{"compound": "gaseous CrO2Cl", "system": "name: chlorodioxochromium", "method": "CCSD(T)//ωB97X-D3(BJ)", "remark": "not checked against measurements", "anion vertical detachment energy [eV]": 4.03}
{"compound": "gaseous RuOF4", "system": "name: tetrafluorooxoruthenium", "method": "ωB97M-V//ωB97X-D3(BJ)", "remark": "not checked against measurements; unsure, as CCSD(T) disagrees; a ground state's spin is unsure", "anion vertical detachment energy [eV]": 5.11}
{"compound": "gaseous CoCp(NH3)", "system": "name: ammine(cyclopentadienyl)cobalt", "method": "PBE0-D3(BJ)//ωB97X-D3(BJ)", "remark": "not checked against measurements; a structure keeps a stray imaginary mode; the ion is at best metastable", "anion vertical detachment energy (the anion is in loosely held pieces) [eV]": 1.22}
{"compound": "gaseous Ru(Me-amd)", "system": "name: (N,N'-dimethylacetamidinato)ruthenium", "method": "r2SCAN-D4//ωB97X-D3(BJ)", "remark": "not checked against measurements", "anion vertical detachment energy [eV]": 0.75}
{"compound": "gaseous Ti(OMe)", "system": "name: methoxotitanium", "method": "CCSD(T)//ωB97X-D3(BJ)", "remark": "not checked against measurements", "anion vertical detachment energy [eV]": 0.94}
{"compound": "gaseous InMe3(OMe2)", "system": "name: (dimethyl ether)trimethylindium", "method": "r2SCAN-D4//ωB97X-D3(BJ)", "remark": "not checked against measurements; the ion is at best metastable", "anion vertical detachment energy (the anion is in loosely held pieces) [eV]": 1.15}
{"compound": "gaseous VCl3(OEt)", "system": "name: trichloro(ethoxo)vanadium", "method": "ωB97M-V//ωB97X-D3(BJ)", "remark": "not checked against measurements; far from the other functionals", "anion vertical detachment energy [eV]": 4.01}
{"compound": "gaseous 2-C4F6", "system": "name: hexafluoro-2-butyne", "method": "B2GP-PLYP-D3(BJ)//ωB97X-D3(BJ)", "remark": "not checked against measurements", "anion vertical detachment energy [eV]": 2.35}
{"compound": "gaseous Mn(EtCp)2", "system": "name: bis(ethylcyclopentadienyl)manganese", "method": "ωB97M-V//ωB97X-D3(BJ)", "remark": "not checked against measurements", "anion vertical detachment energy [eV]": 0.53}
{"compound": "gaseous CrOF3", "system": "name: trifluorooxochromium", "method": "CCSD(T)//ωB97X-D3(BJ)", "remark": "not checked against measurements; a large triples correction; spin-contaminated", "anion vertical detachment energy [eV]": 4.58}
{"compound": "gaseous RhCl(PF3)", "system": "name: chloro(trifluorophosphine)rhodium", "method": "CCSD(T)//ωB97X-D3(BJ)", "remark": "not checked against measurements", "anion vertical detachment energy [eV]": 3.55}
{"compound": "gaseous Si(CH2SiMe3)F3", "system": "name: trifluoro(trimethylsilylmethyl)silane", "method": "B2GP-PLYP-D3(BJ)//ωB97X-D3(BJ)", "remark": "not checked against measurements; the ion is at best metastable", "anion vertical detachment energy [eV]": 1.79}